transition-state theory on r2SCAN+rVV10 run on amorphous Na2Si2O5 network, reaction Si-O + H2O → Si-OH + H-O of one molecule with one Si-O bond, local geometry of one site picked for a low-energy final state: 1.67 Å bond from the attacked Si (4 O ligands) to the leaving O (bound to 2 Si and 1 Na, angles to the bond 92° and 150°) (remark: not checked against measurements; a learned potential made the glass; other bonds change too; the search is unsure in glasses with a metal; includes the molecule's move from another atom, where it may react more easily; rough, as the saddle's unstable mode wasn't resolved; no tunnelling or back reaction) finished: log10 of the rate constant in s⁻¹ (once the molecule is beside the bond, 400 °C) = 7.0, log10 of the rate constant in s⁻¹ (once the molecule is beside the bond, 900 °C) = 9.3
r2SCAN run on wurtzite gallium mononitride, defect pair of a N monovacancy and Ge incorporated on the Ga sublattice (V_N–Ge_Ga), in the q = 0 charge state (remark: such values missed their lab check, which had only other elements) finished: initial-state Ga 2p binding-energy shift from the perfect crystal (mean over 3 atoms 2.4 Å from the defect's centre) = 0.36 eV, initial-state Ga 2p binding-energy shift from the perfect crystal (mean over 3 atoms 3.3 Å from the defect's centre) = 0.06 eV